First-principles data

[BEEF-vdW] BaNi₂Ge [P6₃/mmc, hexagonal]: density of states within about 0.2 eV of the Fermi level = 0.810 states/eV per atom